Computed values

Within DFT (PBEsol), Lu2O3 (P-3m1) (on the lattice of La2O3) is found to have a mean distance from the Lu site to its 7 nearest neighbours of 2.506 Å.